Calculated properties

[Ni(C4H3O6)(H2O)3]− in water, octahedral, triplet, ligand bound by 1 alcohol O and 2 carboxyl O, protonated at alcohol O; ligand, in any protonation state: L-tartrate by B3LYP-D4/C-PCM with 12 explicit outer waters -> mean bond length from Ni to the ligand's alcohol O 2.033 Å, mean coordination bond length ⟨Ni–O(carboxyl)⟩ 2.090 angstrom, average nickel–water bond length 2.115 angstrom, nHB donated to outer-shell waters 6, count of accepted hydrogen bonds from outer-sphere water 8